First-principles data

Calculations on an In atom (neighbours O at 2.10, 2.13, 2.21, 2.21, 2.23 and 2.36 Å; nearest metal Zn at 2.98 Å) in amorphous In-Ga-Zn oxide (In:Ga:Zn = 4:2:3) (defect-free, quenched sample 4) with LAK ΔSCF on r2SCAN geometries (remark: not checked against measurements; a learned potential made the glass) yield a core-electron binding energy shift ΔCEBE of In 3d from the In mean in the defect-free film of 0.02 eV.